First-principles data

- Al3InN4 [Amm2], Imm2 order: PBE E − E(P-43m ordering) 22.43 meV per atom
- Zn3HgTe4 [Amm2], Imm2 order: PBEsol E − E(P-43m ordering) 4.179 meV per atom
- Al3InP4 [Amm2], Ima2 ordered phase: AM05 (remark: doubtful: it includes the strain energy of another functional's geometry) E − E(P-43m ordering) 6.407 meV per atom